Computed values

an N vacancy near the interface of SiO2 on the polar faces of GaN, 3.2 Å into the GaN from interface 2, the N face, (000-1), of GaN against SiO2, at a site bonded to 4 Ga / r2SCAN (remark: one site in one model; the same calculation in HSE06 missed its lab check) / transition level above valence band of GaN (+1/-1): 2.35 eV